Formula & System & Method & Seebeck coefficient with 10¹⁹ holes per cm³ at 300 K by AMSET [μV/K] \\
\hline
8H-SiC & temperature: 300, carriers: holes, doping: 19 & AMSET in r2SCAN & 411 \\